1. distorted cubic TaN(100) without adsorbates, C atom (bonded to H, O and 2 C; one of 4 alike) of intact adsorbed Ti(OiPr)4, surface coverage 0.65 nm⁻²: RPBE ΔSCF on r2SCAN+rVV10 geometries (remark: not checked against measurements; the thin slab distorts; the surface is metastable, as it has a lower form; the slab is probably too thin, so it may be 0.4 eV off; the hole is probably overscreened in this small cell) core-level C 1s binding-energy shift (relative to C bonded to H, O and 2 C in gaseous Ti(OiPr)4, after adding the adsorbate-free surface's work function) -1.15 eV
2. diffusion of the Si self-interstitial along the coincidence interface of Si-terminated CoSi2(111) with N-terminated WC-type TaN(0001), matched at 7:12 surface cells, rotated by 10.9°, TaN strained by -2.2% and -2.2%: DFT (r2SCAN) (remark: this method missed its lab check; an idealized interface; the defect's lowest form includes an antisite, and might come apart; a lower structure may exist; the clean interface may be only metastable) defect formation energy at the boundary minus that of the same defect in bulk CoSi₂ -1.88 eV
3. amorphous In-Ga-Zn oxide (In:Ga:Zn = 1:3:6), Ga atom (bonded to 4 O; 2.67 Å from the defect) at interstitial H (charge -1; as a hydroxyl; nearest metals Zn at 2.6 Å, Zn at 2.6 Å, Zn at 2.6 Å, Ga at 2.7 Å and Zn at 2.7 Å): LAK on r2SCAN geometries (remark: such values missed their lab check; a learned potential made the glass; metals trap two of the electrons, and in HSE06 such forms are almost never as stable as charge +1; includes a lasting rearrangement of the glass) ⁷¹Ga QCC (C_Q) -17.3 MHz
4. dimerized Si₀.₅Ge₀.₅(100)-(2×1) with all dimer atoms singly capped by fluorine, etch step F2(g) → F (on a further Si and a further Ge) + F (on a further Si), with the surface's Si-Ge parted (the first reaction of F2 near the Si-Ge dimer bond of (*GeF)(*Si)2SiF), near the site: one Ge that starts bonded to F at 1.75, Si at 2.40, Si at 2.47 and Ge at 2.44 Å, 1.22 nm² cell: transition-state theory on RPBE//r2SCAN+rVV10 (remark: r2SCAN+rVV10 missed its lab check on barriers; another bond may react more easily; one random arrangement of the alloy) log10 of the rate of passage through the TS in s⁻¹ per free site from the gas-phase reactant at 1 Torr and 25 °C -3.9, log10 of the rate of passage through the TS in s⁻¹ per free site from the gas-phase reactant at 1 Torr and 250 °C -1.1, log10 of the rate of passage through the TS in s⁻¹ per free site from the gas-phase reactant at 1 Torr and 600 °C 0.6
5. monoclinic Al₇BN₈ (Cm, #8), Ce on the B site, atomically ordered alloy: hybrid DFT (HSE06) (remark: not checked against measurements) FWHM at 300 K of the luminescence from electron capture by a centre of charge +1 0.65 eV
6. zircon (ZrSiO₄), Pt on the Si site: DFT (r2SCAN) (remark: this charge state isn't settled) closest platinum–oxygen distance, charge state +2 1.80 Å, displacement of Pt from the lattice site in charge state +2 0.31 Å
7. amorphous In-Zn oxide (In:Zn = 2:1), Zn atom (bonded to 4 O at 1.97 to 2.04 Å), defect-free, quenched sample 7: LAK on r2SCAN geometries (remark: such values missed their lab check; a learned potential made the glass) C_Q(⁶⁷Zn) 14.3 MHz
8. cubic ordered Mg₀.₁₂₅Zn₀.₈₇₅Se (F4̄3m, #216), Rh on the Mg site, ordered alloy, at the chemical-potential limit that minimizes the defect formation energy, μ_Rh = -0.02 eV and μ_Mg = -2.1 eV referenced to the elements: r2SCAN with HSE06 band edges (remark: the defect may not keep this charge in a larger cell; not checked against measurements) defect formation energy of the +3 charge state for E_F at the valence band edge 0.89 eV
9. GaN(10-10), with one F on each top Ga and one H on each top N, surface Ga atom (bonded to 3 N, and to O of the adsorbate; 1.6 Å below the adsorbate-free surface's top heavy atom) beside reacted MoO2Cl2 (turned into Cl2FMoO2 (with F from the slab, on F and Ga)), surface coverage 1.01 nm⁻²: HSE06 ΔSCF on r2SCAN+rVV10 geometries (remark: its lab check passed, but had no case like this; its calibration, in a metal, may not carry over; other products may be lower) Ga 2p3/2 core-level binding energy (CLBE, from the surface's pre-adsorption vacuum level, aligned to one measured peak) 1123.97 eV
10. breaking of the boron–oxygen bond of B(OH)₂–OSi(OH)₃, a molecular model of borosilicate glass, by the F⁻ anion in water, 1 further explicit water, etchant at 1 mol/L, associative path: ωB97M-V/C-PCM//B3LYP-D4 (remark: this method missed its lab check; the change with temperature is unreliable; with so few waters the barrier may be far off) per-bond log10 TST rate (rate in s⁻¹) for 1 M etchant at T = 80 °C 0.6
11. amorphous phase of GeS₂, one Xe atom, transition-state structure in one cell's limiting constriction, whose centre lies 2.39 Å from the nearest atom of the undistorted network, shortest contact 3.21 Å from guest Xe to host S: r2SCAN+rVV10 (remark: a learned potential made the glass; the top is approximate, as no saddle converged) Xe Bader charge 0.03 e, largest shift in position of a host atom 1.29 Å, distortion energy of the glass matrix 0.72 eV
12. SiO₂ (amorphous, surface OH: 4.1 nm⁻²), band of the N-C stretch of CH2 bonded to C and N (mixed with the N-C stretch of CH3 bonded to N; one mode per cell) at the reacting site after the step (O)2Hf(NEtMe)2* + H2O → (O)2Hf(NEtMe)(OH)* + HNEtMe (earlier: Hf(NEtMe)4 binds at O-H and loses NEtMe as HNEtMe, then the grafted group loses NEtMe as HNEtMe to another O-H), cell area 1.5 nm²: rev-vdW-DF2 (remark: not checked against measurements; one small patch, and a learned potential made the glass; the product may have lower forms) per-cell infrared absorption intensity for light polarized normal to the surface 0.7 km/mol
13. a-InZnO (In:Zn = 1:3), Zn atom (bonded to 3 O; to 4 O without the defect; 2.26 Å from the defect) at an O vacancy holding one H (charge -1; as H on metal; the missing O was bonded to 1 In and 3 Zn; nearest metals Zn at 1.5 Å, Zn at 1.9 Å, In at 2.2 Å, Zn at 2.7 Å and Zn at 2.9 Å): DFT (r2SCAN) (remark: not checked against measurements; a learned potential made the glass; it may ionize in a larger cell; metals trap two of the electrons, and in HSE06 such forms are almost never as stable as charge +1; without the cell's charged background, about 0.2 eV higher per unit of positive charge; with the core hole its sign may differ) initial-state Zn 1s core-level shift (CLS) from the mean Zn binding energy in the defect-free film 0.25 eV, Zn 1s binding energy shift in the initial-state approximation, relative to the same atom without the defect 0.18 eV
14. indium interstitial close to the amorphous HfO₂/amorphous In₃GaZn₂O₈ interface, 2.3 Å into the amorphous In3GaZn2O8 from interface 1, bonded to 5 O at charge +3, bonded to 1 In + 4 O at charge +1: DFT (r2SCAN) (remark: one site in one model; shallow levels aren't counted; includes a wider rearrangement of the stack) thermodynamically stable charge state for all Fermi levels in the gap of amorphous In₃GaZn₂O₈ 3 e
15. alpha-Al2O3 (R-3c), C on O's site next to Zn on Al's site, charge 0, spin 1/2, about C1 symmetry, nucleus: Al with 5 O at 1.80 to 2.03 Å and 1 C at 2.00 Å, 2.0 Å from the atom with the most spin: DD-PBE0 on HSE06 geometries (remark: this charge is never the stable one; the sign means little, as η is near 1) quadrupole coupling constant C_Q(²⁷Al) 6.35 MHz
16. a-InZnO (In:Zn = 1:2), Zn atom (bonded to 4 O; 3.56 Å from the defect) at an O vacancy (charge +2; the missing O was bonded to 1 In and 3 Zn; nearest metals Zn at 1.9 Å, Zn at 2.3 Å, In at 2.3 Å, Zn at 2.6 Å and Zn at 2.9 Å): LAK on r2SCAN geometries (remark: such values missed their lab check; a learned potential made the glass) C_Q(⁶⁷Zn) 20.0 MHz
17. a 6-layer stack of WS2 in AbA BcB CaC BcB CaC AbA stacking, sites lettered from the bottom, anions in capitals: r2SCAN+rVV10 (remark: not checked against measurements) ⟨φ⟩_5 − ⟨φ⟩_4 (layer averages of the electrostatic potential at the atoms, numbered from the lowest layer) -55.2 mV, charge transfer (CT) in electrons from lower layer 4 to upper layer 5 1.72 ×10¹² cm⁻², ⟨φ⟩_6 − ⟨φ⟩_5 (layer averages of the electrostatic potential at the atoms, numbered from the lowest layer) -60.6 mV, charge transfer (CT) in electrons from lower layer 5 to upper layer 6 1.70 ×10¹² cm⁻²
18. O_i in a-Ga-Zn-O (Ga:Zn = 2:1), charge -2, as an oxide ion, with O bonded to Ga at 1.83 Å, Zn at 1.96 Å, Ga at 2.00 Å: DFT (r2SCAN) (remark: a learned potential made the glass) wavenumber of the highest harmonic normal mode of the defect in a frozen host 690 cm⁻¹, QTAIM charge of that O atom -1.32 e
19. second transition state in the aqueous cleavage of the Si-H bond of Si(SiH3)(OH)2-H (a cluster model of silicon) by HF with H3O⁺, 3 further explicit waters, etchant at 1 mol/L, its parts already together, associative path; at this point: Si-H breaks and 2 H transfers: B3LYP-D4/C-PCM Si–H distance to the leaving group 1.734 Å, abs(ν_imag) 894 cm⁻¹
20. an As vacancy with added NH near the interface of Al2O3 on cation-terminated In0.5Ga0.5As(001), 2.0 Å into the In0.5Ga0.5As from interface 1, the upper cation-terminated (001) face of In0.5Ga0.5As against Al2O3: DFT (r2SCAN) (remark: one site in one model; one charge is only metastable; the same calculation in HSE06 missed its lab check) thermodynamic charge transition level ε(+1/0) referenced to the In₀.₅Ga₀.₅As valence band maximum 1.03 eV, thermodynamic charge transition level ε(+1/-1) referenced to the In₀.₅Ga₀.₅As valence band maximum 0.77 eV, thermodynamic charge transition level ε(0/-1) referenced to the In₀.₅Ga₀.₅As valence band maximum 0.50 eV
21. short-circuited HfN(111)/Al₀.₇₅Y₀.₂₅N(0001)/HfN(111) capacitor with a wurtzite film and Hf-terminated electrodes, t_FE = 8 cation layers, ordered alloy (minority-cation zigzag chains), B1-HfN strained to match the FE, single domain, abrupt electrode/FE interfaces: RPBE on r2SCAN+rVV10 geometries (remark: not checked against measurements) out-of-plane internal field E_int in the film (positive if parallel to the polarization) 2.7 MV/cm
22. Cr dopant on the Ga sublattice at the (213̄0)-plane 180° domain wall in wurtzite GaN, kinked IDB*, kink spacing 2½ cells, migrating by kink motion, charge state 0, one defect per 87 Å² of wall: r2SCAN+rVV10 shortest Cr bond length at the most stable site at the domain wall 1.94 Å, net Bader charge of Cr at its preferred position at the wall 1.59 e, magnetic moment of Cr (at its best place at the wall) 2.64 μB, shortest bond distance around Cr in the more stable domain 1.95 Å, Bader charge on Cr in the energetically favoured domain 1.60 e, magnetic moment of Cr (in its preferred domain) 2.63 μB
23. rutile (titanium(IV) oxide), Au on the Ti site, net spin moment: 0 μB for charge +1, 1 μB for charge 0: DFT (r2SCAN) (remark: one charge is never the lowest (negative U); depends on the cell's size; a lower state was found; this method missed its lab check) (+/0) thermodynamic transition level above the valence band edge 1.15 eV, (+/0) thermodynamic transition level below the conduction band edge 1.06 eV
24. a-InZnO (In:Zn = 5:1), O atom (bonded to 3 In at 2.08 to 2.14 Å), melt-quench model no. 6, without defects: r2SCAN with semicore states (remark: such values missed their lab check; a learned potential made the glass) NQCC C_Q for ¹⁷O 5.62 MHz